Computed values

amorphous In-Zn oxide (In:Zn = 5:1), In atom (bonded to 6 O at 2.11 to 2.45 Å), defect-free, quenched sample 4; r2SCAN with semicore states (remark: such values missed their lab check, which had only other elements; a learned potential made the glass); nuclear quadrupole interaction constant C_Q(¹¹⁵In) -166 MHz